crystal; case; theory; remark; result
clean GaN(10-10); "reaction In(CH3)3(g) → In(CH3)2* + CH3* (dissociative adsorption; In(CH3)2 goes to the N atom and CH3 to the Ga atom) at two bonded surface atoms (bare Ga and bare N), 1.32 nm² cell"; HSE06-D3(BJ)//r2SCAN+rVV10; not checked against measurements; "precursor-state adsorption energy before reaction (negative = bound) -1.93 eV; overall reaction energy, from the separated reactants to the product -2.79 eV"
(100) germanium with a 2×1 dimer reconstruction and every dimer atom singly H-terminated; etch step (*Ge)2(*GeH)GeH + HF(g) → (*Ge)(*GeH)GeHF + *GeH (HF breaking the Ge-Ge back bond), 1.28 nm² cell; HSE06-D3(BJ)//r2SCAN+rVV10; not checked against measurements; "adsorption energy of the pre-reaction complex (negative if exothermic) -0.20 eV; energy of the product state with respect to the non-interacting reactants 0.53 eV"
(100) silicon with a 2×1 dimer reconstruction and every dimer atom singly F-terminated; "etch step F2(g) → F (on a further Si and a further Si) + F (on the site's neighbour Si), with the surface's Si-Si parted (the first reaction of F2 near the Si-Si dimer bond of (*O)2(*SiF)SiF; O inserted in two of its back bonds), 1.18 nm² cell"; rev-vdW-DF2//r2SCAN+rVV10; not checked against measurements; "adsorption energy of the pre-reaction complex (negative if exothermic) -0.10 eV; energy of the product state with respect to the non-interacting reactants -6.33 eV"
NH2- and H-covered AlN(10-10), each outermost Al bearing one NH2 and each outermost N one H; reaction N-H* + Hf(NMe2)4 → N-Hf(NMe2)3* + HNMe2 (first ligand exchange), 0.93 nm² cell; r2SCAN+rVV10; not checked against measurements; "precursor-state adsorption energy before reaction (negative = bound) -1.09 eV; net reaction energy including product desorption, from separated reactants to separated products -0.80 eV; reaction energy at the most stable site found, from separated reactants to separated products -0.89 eV; reaction energy from separated reactants to adsorbed products, before desorption -1.20 eV; energy needed to release the adsorbed product into the gas phase 0.40 eV"
hydroxylated bixbyite In2O3(111), with 3.4 bridging OH per nm²; reaction O-H* + Ti(OiPr)4 → O-Ti(OiPr)3* + iPrOH (first ligand exchange), 1.78 nm² cell; rev-vdW-DF2//r2SCAN+rVV10; not checked against measurements; "precursor-state adsorption energy before reaction (negative = bound) -1.77 eV; net reaction energy including product desorption, from separated reactants to separated products -0.99 eV; reaction energy at the most stable site found, from separated reactants to separated products -1.32 eV; reaction energy from separated reactants to adsorbed products, before desorption -2.27 eV; energy needed to release the adsorbed product into the gas phase 1.28 eV"
uncovered Ru(0001) surface; reaction WF6 → WF5* + F* (dissociative adsorption), 1.01 nm² cell; rev-vdW-DF2//r2SCAN+rVV10; not checked against measurements; "precursor-state adsorption energy before reaction (negative = bound) -0.62 eV; overall reaction energy, from the separated reactants to the product -0.77 eV; energy change from the separated reactants to the product, at the best site located -0.90 eV"
hydroxylated monoclinic HfO2(001) surface with a bridging OH density of 7.6 nm⁻²; "reaction O-HfCl3* + H2O → O-HfCl2(OH)* + HCl (co-reactant's ligand exchange; following O-H* + HfCl4 → O-HfCl3* + HCl; the grafted Hf is bonded to two O and one OH of the surface; one surface proton has also moved), 1.06 nm² cell"; r2SCAN+rVV10; not checked against measurements; "precursor-state adsorption energy before reaction (negative = bound) -1.24 eV; net reaction energy including product desorption, from separated reactants to separated products 0.36 eV; reaction energy at the most stable site found, from separated reactants to separated products -0.10 eV"
amorphous InGaZnO4 with 6.9×10¹⁴ OH/cm²; "reaction O-Ti(NMe2)3* + H2O → O-Ti(NMe2)2(OH)* + HNMe2 (co-reactant's ligand exchange; following O-H* + Ti(NMe2)4 → O-Ti(NMe2)3* + HNMe2; the grafted Ti is bonded to two O of the surface), 1.16 nm² cell"; r2SCAN+rVV10; "not checked against measurements; one patch of a glass that a learned potential made"; "precursor-state adsorption energy before reaction (negative = bound) -1.02 eV; net reaction energy including product desorption, from separated reactants to separated products 0.05 eV; reaction energy at the most stable site found, from separated reactants to separated products -0.64 eV; reaction energy from separated reactants to adsorbed products, before desorption -0.63 eV; energy needed to release the adsorbed product into the gas phase 0.67 eV"
clean Si(001)-2×1, with one Ge atom just under the site; reaction Si2H6(g) → Si2H5* + H* (dissociative adsorption) at the two atoms of one dimer (bare Si and bare Si), 2.36 nm² cell; rev-vdW-DF2//r2SCAN+rVV10; not checked against measurements; "precursor-state adsorption energy before reaction (negative = bound) -0.61 eV; overall reaction energy, from the separated reactants to the product -2.32 eV"
hydroxylated wurtzite ZnO(0001) with 5.6 bridging OH/nm²; reaction O-H* + ZnMe2 → O-ZnMe* + CH4 (first ligand exchange), 1.08 nm² cell; HSE06-D3(BJ)//r2SCAN+rVV10; "not checked against measurements; the polar slab has an unscreened field"; "precursor-state adsorption energy before reaction (negative = bound) -1.16 eV; net reaction energy including product desorption, from separated reactants to separated products -1.33 eV; reaction energy from separated reactants to adsorbed products, before desorption -1.57 eV; energy needed to release the adsorbed product into the gas phase 0.25 eV"
otherwise H-covered 4H-SiC(0001) with bilayer steps; reaction SiHCl3(g) → SiCl3* + H* (dissociative adsorption) at two neighbouring atoms of a step's edge (bare C and bare C), 2.62 nm² cell; ωB97M-V//r2SCAN+rVV10; not checked against measurements; "precursor-state adsorption energy before reaction (negative = bound) -0.44 eV; overall reaction energy, from the separated reactants to the product -3.82 eV"
α-AlF3(01-12) at its sixfold-coordinated site; ligand transfer F* + CCl4 → Cl* + CFCl3, which hands Cl to a top Al atom (originally bonded to 6 F), 1.92 nm² cell; HSE06-D3(BJ)//r2SCAN+rVV10; not checked against measurements; "adsorption energy of the unreacted molecule (negative = exothermic) -0.56 eV; reaction energy ΔE = E(separated products) − E(separated reactants) 0.07 eV; reaction energy from the separated reactants to the adsorbed products, before desorption -0.48 eV; energy of the desorbed gaseous product relative to its adsorbed state 0.55 eV"
amorphous SiO2 slab with an areal density of 4.1 OH per nm²; etch step (*O)3Si(OH) + HCl(g) → (*O)3SiCl + H2O(g) (HCl replacing OH), at a site where one Si atom starts bonded to O at 1.60, O at 1.63, O at 1.64, O at 1.64 Å, 1.45 nm² cell; ωB97M-V//r2SCAN+rVV10 with a CCSD(T) cluster correction; "not checked against measurements; one patch of a glass that a learned potential made; one site of one small amorphous model; the surface is metastable, as it has a lower form"; "adsorption energy of the unreacted molecule (negative = exothermic) -0.32 eV; reaction energy ΔE = E(separated products) − E(separated reactants) 0.29 eV; reaction energy from the separated reactants to the adsorbed products, before desorption 0.11 eV; energy of the desorbed gaseous product relative to its adsorbed state 0.18 eV"
β-Si3N4(0001) with 6.0 NH2 and 6.0 NH per nm²; "reaction N-SiH2I* + N → N-SiHI* + NH (hydrogen abstraction by a radical; following N-H* + SiH2I2 → N-SiH2I* + HI; the grafted Si is bonded to one NH of the surface), 1.50 nm² cell"; RPBE//r2SCAN+rVV10; "not checked against measurements; no other adsorption site was searched"; energy of adsorption of the unreacted species (exothermic taken as negative) 0.03 eV
hydroxylated α-Al2O3(0001) with 15.3 bridging OH/nm²; reaction O-H* + SiMe3(NC4H8) → O-SiMe3* + pyrrolidine (first ligand exchange), 1.37 nm² cell; r2SCAN+rVV10; not checked against measurements; "precursor-state adsorption energy before reaction (negative = bound) -0.89 eV; net reaction energy including product desorption, from separated reactants to separated products -0.49 eV; reaction energy from separated reactants to adsorbed products, before desorption -0.93 eV; energy needed to release the adsorbed product into the gas phase 0.43 eV"